The band of the Hf-O stretch of OH bonded to Hf (one mode per cell) at the reacting site before the step O-H* + SiH3(NSi2H6) → O-SiH3* + disilazane on hydroxylated m-HfO2(-111) with 2.3 terminal and 2.3 bridging OH groups per nm² (1.3 nm² cell) was studied in GGA-PBEsol, where its mean length of the stretching bonds equals 2.049 Å. Within r2SCAN+rVV10, the band of the symmetric Si-C stretch of CH3 bonded to Si (one mode per cell) at the reacting site after the step O-H* + SiMe3Cl → O-SiMe3* + HCl on hydroxylated alpha-Al2O3 (0001) carrying 15.3 × 10¹⁴ bridging OH/cm² (1.4 nm² cell) (remark: the product may have lower forms) is found to have a mean length of the stretching bonds of 1.883 Å and a Cartesian force constant between the bond's two atoms (along the bond) of 13.7 eV/Å². The band of the O-H stretch of weakly hydrogen-bonded OH bonded to Si (one mode per cell) at the reacting site after the step O-SiMe3* + AlMe2(OiPr) → O-AlMe(OiPr)* + SiMe4 (earlier: SiMe3(NMe2) binds at O-H and loses NMe2 as HNMe2) on SiO2(101) (α-cristobalite, 4.9 single silanols/nm²) (1.6 nm² cell) was studied in GGA-PBEsol (remark: the product may have lower forms), where its mean length of the stretching bonds equals 0.988 Å. The band of the symmetric Mo-O stretch of OH bonded to three Mo (one mode per cell) at the reacting site before the step OH* → O* + H* (earlier: OH is adsorbed alone) on Mo(110) with no preadsorbed species (1.1 nm² cell) was studied in GGA-PBEsol, where its mean length of the stretching bonds equals 2.159 Å. Within r2SCAN+rVV10, the band of the N-H stretch of weakly hydrogen-bonded NH bonded to two Si (one mode per cell) at the reacting site after the step N-H* + N-HfCl3* → (N)2HfCl2* + HCl (earlier: HfCl4 binds at N-H and loses Cl as HCl) on (0001) surface of β-Si3N4 bearing 6.0 NH2 and 6.0 NH per square nanometer (1.5 nm² cell) (remark: the product may have lower forms) is found to have a mean length of the stretching bonds of 1.019 Å, a Cartesian force constant between the bond's two atoms (along the bond) of 39.2 eV/Å² and a hydrogen-bond length from H to N of 2.55 Å. Within rev-vdW-DF2, the band of the Si-H stretch of SiH bonded to three Si (2 modes per cell) at the reacting site before the step O-H* + O-MoO2Cl* → (O)2MoO2* + HCl (earlier: MoO2Cl2 binds at O-H and loses Cl as HCl) on Si(100)-(2×1), with one OH and one H on each dimer, and every OH on the same side of the row (1.2 nm² cell) is found to have a mean length of the stretching bonds of 1.505 Å. The band of the O-H stretch of hydrogen-bonded OH bonded to Ga and In (one mode per cell) at the reacting site before the step O-H* + O-AlCl2* → (O)2AlCl* + HCl (earlier: AlCl3 monomer binds at O-H and loses Cl as HCl) on amorphous InGaZnO4 surface carrying 6.9 × 10¹⁴ OH/cm² (1.2 nm² cell) was studied in rev-vdW-DF2 (remark: one small patch, and a learned potential made the glass; other bonds also changed, which the equation doesn't show), where its mean length of the stretching bonds equals 0.997 Å. The band of the symmetric Si-H stretch of SiH3 bonded to Si (2 modes per cell) at the reacting site after the step Si2H6(g) → SiH3* + SiH3* (at the two atoms of one dimer (bare Si and bare Si)) on otherwise H-terminated Si0.75Ge0.25(001)-(2×1) (2.4 nm² cell) was studied in rev-vdW-DF2 (remark: the product may have lower forms), where its mean length of the stretching bonds equals 1.498 Å.